First-principles data

We ran HSE06 on V_O + 2 H near the a-La2O3/a-SiO2 interface (a-La2O3 side of interface 1, d = 0.5 Å) (remark: one site in one model; a metastable level; the passivant doesn't stay bonded at the defect; includes a wider rearrangement of the stack; an unsure charge correction; this method missed its lab check) and found that its transition level above valence band of amorphous La2O3 (+4/+3) is 3.58 eV and its transition level above valence band of amorphous La2O3 (+3/+2) is 1.27 eV.